crystal & space group & case & functional & remark & result \\
\hline
α-cristobalite SiO2(101) with 4.9 single silanols per nm² & - & band of the Si-O stretch of O bonded to Mo and Si (mixed with the Mo-O stretch of O bonded to Mo and Si; one mode per cell) at the reacting site after the step O-Mo(NMe2)3* → O-MoH(NMe2)2* + MeN=CH2 (earlier: Mo(NMe2)4 binds at O-H and loses NMe2 as HNMe2), 1.6 nm² cell & DFT-PBEsol & not checked against measurements; the product may have lower forms; rough, from few k-points & IR intensity per cell summed over both in-plane directions 220 km/mol \\
amorphous GaZnO_x (Ga/Zn = 1/2) & - & O atom (neighbours Ga at 1.87 Å (which has 4 O), Zn at 1.94 Å (4 O), Zn at 2.02 Å (4 O), Zn at 2.06 Å (4 O)), defect-free, melt-quenched sample 6 & r2SCAN ΔSCF & not checked against measurements; a learned potential made the glass & ΔBE(O 1s) relative to the O mean in the defect-free film 0.48 eV \\
hydroxylated α-Al₂O₃(0001) with a bridging OH density of 15.3 nm⁻² & - & band of the O-H stretch of weakly hydrogen-bonded OH bonded to two Al (the higher in wavenumber of 2 such; one mode per cell) at the reacting site before the step O-SiMe3* + ZnEt2 → O-ZnEt* + SiMe3Et (earlier: SiMe3(NMe2) binds at O-H and loses NMe2 as HNMe2), cell area 1.4 nm² & r2SCAN+rVV10 & such values missed their lab check in r2SCAN+rVV10; rough for a hydrogen-bonded group & Morse-corrected vibrational frequency 3699 cm-1 \\
anatase TiO₂ & No. 141 & Mg incorporated on the Ti sublattice, overall spin moment 1 μB when the defect charge is +1, 0 μB when it is 0 & HISS & the same atoms are lower as another defect; such barriers missed their lab check, and real ones can be far lower & classical electron-capture energy barrier from the crossing of the configuration-coordinate curves, initial charge +1 0.28 eV; Eb (Marcus), electron capture, q = +1 0.27 eV \\
amorphous Ga-Zn oxide (Ga:Zn = 1:1) & - & O atom (bonded to 2 Ga and 1 Zn; 2.93 Å from the defect) at interstitial H (charge -1; as a hydroxyl; nearest metals Zn at 2.4 Å, Ga at 2.5 Å, Ga at 2.6 Å, Zn at 2.6 Å and Ga at 2.9 Å) & LAK on r2SCAN geometries & such values missed their lab check; a learned potential made the glass; metals trap two of the electrons & ¹⁷O C_Q 4.49 MHz \\
cubic MgO & No. 225 & Os incorporated on the Mg sublattice, overall spin moment 0 μB when the defect charge is 0, 1 μB when it is -1 & HISS & such barriers missed their lab check, and real ones can be far lower & classical electron-capture energy barrier from the crossing of the configuration-coordinate curves, initial charge 0 0.27 eV \\
wurtzite AlN & No. 186 & Sc-N pair (Sc_Al–Nᵢ), charge -1, atom: Sc with 5 N at 2.05 to 2.11 Å, part of the defect & HSE06 ΔSCF on r2SCAN geometries & such values missed their lab check, which had only other elements & Sc 2p core-level binding energy shift relative to substitutional Sc on the Al site in charge state 0 -1.35 eV \\
amorphous In-Ga-Zn oxide (In:Ga:Zn = 1:2:1) & - & O atom (neighbours Ga at 1.82 Å (which has 4 O), Ga at 1.88 Å (4 O), In at 2.15 Å (5 O)), defect-free, quenched sample 7, 1 eV broadening, energy scale calibrated to ZnO's measured peak & r2SCAN with a full core hole & such values missed their lab check; a learned potential made the glass & rising-edge energy at 0.25 Mb in the O K-edge absorption spectrum 532.29 eV; centroid energy of the O K-edge absorption spectrum between 528 and 548 eV 538.72 eV; X-ray absorption peak energy Ep (O K edge, 1st of 4 peaks) 533.5 eV; O K-edge photoabsorption peak location (no. 2 of 4) 537.2 eV; energy of the 3rd of 4 peaks in the O K-edge XAS spectrum 540.1 eV; O K-edge XAS peak position (4th of 4 peaks) 545.1 eV \\